Calculated properties

compound, space group, theory, calculated lowest direct bandgap [eV]
Ca2ZrPtO6, C2/m, PBE, 1.372